DFT results

| formula | system | theory | remark | result |
|---|---|---|---|---|
| low-cristobalite SiO₂(101) (single-silanol coverage: 4.9 nm⁻²) | band of the Si-O stretch of OH bonded to Si (mixed with the bend of CH bonded to two C and Hf; motion of the slab's own bonds; the lower in wavenumber of 2 such; 2 modes per cell) at the reacting site after the step O-H* + HfCp(NMe2)3 → O-Hf(C5H5)(NMe2)2* + HNMe2, 1.6 nm² cell | DFT-PBEsol | the product may have lower forms | ⟨d⟩ of the stretching bonds 1.639 Å |
| Si(100)-(2×1) surface made up of H–Si–Si–NH₂ dimers with all NH₂ groups on one side of the row | band of the Mo-Cl stretch of Cl bonded to Mo (mixed with the wag of NH2 bonded to Si; 2 modes per cell) at the reacting site after the step N-H* + MoO2Cl2 → N-MoO2Cl* + HCl, 1.2 nm² cell | r2SCAN+rVV10 | the product may have lower forms | ⟨d⟩ of the stretching bonds 2.282 Å; interatomic force constant along the bond axis, from the Cartesian Hessian 14.8 eV/Å²; assigned motion's contribution to the vibrational band 35 % |